## TlNpSnSe3 in P21/m
r2SCAN+rVV10 results
absolute local spin moment on Np including SOC: 3.56 μB
total spin magnetic moment with spin-orbit coupling: 3.87 μB per formula unit

## CuZnSe2O6 in P21/c
r2SCAN+U results
mean local plus induced spin moment per Cu atom: 1 μB

## AuV2Ta2C3 in P63/mmc
r²SCAN results
Ta 5d orbital occupancy per atom: 3.8
V 3d orbital occupancy per atom: 3.8
occupied V 3d band centre relative to EF: -2.40 eV
Au 5d orbital occupancy per atom: 9.6
occupied Au 5d band centre relative to EF: -4.61 eV
C 2p orbital occupancy per atom: 3.4

## Hg3TlSb2Br3 in Pbcm
r2SCAN+rVV10 results
electron mass parallel to the a-axis: 0.22 m_0
electron effective mass along c: 0.23 m_0
me*[010]: 0.55 m_0

## CrMoNb2 in Imma
r²SCAN results
mean atomic volume: 15.8 A^3/atom

## Sn3ZnSr in I4mm
r²SCAN results
D(EF): 0.35 per eV per atom

## Al2Fe7Y3 in R-3m
r²SCAN results
main component Vzz of the EFG tensor at Al: -2.67 ×10²¹ V/m²
η of the EFG at Al: 0.00
magnitude of the Al quadrupole coupling constant: 9.46 MHz
maximum aluminum nuclear quadrupole resonance (NQR) frequency: 2.84 MHz

## PdS2Cl6 in P-1
r2SCAN with spin–orbit coupling results
hole-band spin splitting: 0.00 meV
valence-band spin-splitting constant: 0.00 eV Å
energy separation of the spin-split conduction bands: 0.00 meV
spin-splitting coefficient α for conduction electrons: 0.00 eV Å

## HfRhCa2O6 in P21/c
r²SCAN results
magnetic moment per atom: 0.10 μ_B/atom

## CsSbSe2 in P21/c
r2SCAN+rVV10 results
elastic stiffness C46: 0.3 GPa

## GaNiCoMg in F-43m
r²SCAN results
magnetic moment per atom: 0.00 μ_B/atom

## Sn4ZnAg3Ba2 in P-4m2
r²SCAN results
interband contribution to ε2 at 0.5 eV: 50
interband contribution to ε2 at 0.75 eV: 29
interband contribution to ε2 at 1 eV: 20
interband contribution to ε2 at 1.25 eV: 15
interband contribution to ε2 at 1.5 eV: 11
interband contribution to ε2 at 2 eV: 9.5